Simulation summary

Sc3O3N [#11] was studied in HSE06, where its calculated band gap equals 2.44 eV.